an O vacancy near the interface of orthorhombic Hf0.5Zr0.5O2(100) on amorphous Al2O3, 3.3 Å into the orthorhombic Hf0.5Zr0.5O2 from interface 1, at a site bonded to 1 Hf + 2 Zr / hybrid DFT (HSE06) (remark: one site in one model; this method missed its lab check) / E$_t$ − E$_V$ (+2/+1, o-Hf$_{0.5}$Zr$_{0.5}$O$_2$): 3.83 eV / E$_C$ − ε(+2/+1) for orthorhombic Hf$_{0.5}$Zr$_{0.5}$O$_2$: 1.74 eV / +2/+1 CTL referenced to the VBM of amorphous Al$_2$O$_3$: 3.56 eV / trap depth below the conduction band of amorphous Al$_2$O$_3$, +2/+1 transition: 1.88 eV / E$_t$ − E$_V$ (+1/0, o-Hf$_{0.5}$Zr$_{0.5}$O$_2$): 4.28 eV / E$_C$ − ε(+1/0) for orthorhombic Hf$_{0.5}$Zr$_{0.5}$O$_2$: 1.28 eV